Computed values

Formula & Symmetry & Theory & Formation energy referenced to the Pm phases of Ga$_{3}$AlP$_{4}$ and Ga$_{3}$AlN$_{4}$ [meV atom⁻¹] \\
\hline
Ga3AlP2N2 & Pm & HSE06 & 184.9 \\